TiZr2O6 [#60] by DFT-r2SCAN -> percentage of the positive CTE contribution offset by negative-Grüneisen modes at 300 K (r2SCAN) 0.00 %
PtGe2 [#58] by DFT-r2SCAN -> percentage of the positive CTE contribution offset by negative-Grüneisen modes at 300 K (r2SCAN) 0.00 %, lowest linear thermal expansion coefficient in any direction at 300 K (r2SCAN) -3.2 10⁻⁶/K, largest principal thermal expansion coefficient at 300 K calculated with r2SCAN 48.6 10⁻⁶/K